Computed values

Q: What does PBEsol give for Zn in fcc Rh: grain-boundary diffusion, Σ9 (221)[1$\bar{1}$0] symmetric tilt (remark: the same calculation in r2SCAN missed its lab check)?
A: The energy difference between substitutional Zn and the most stable state of Zn there is 0.00 eV, the energy of the Zn–vacancy complex on Rh sites above the most stable Zn configuration there is 1.12 eV and the Zn interstitial(cy) energy relative to the Zn ground-state configuration there is 1.20 eV.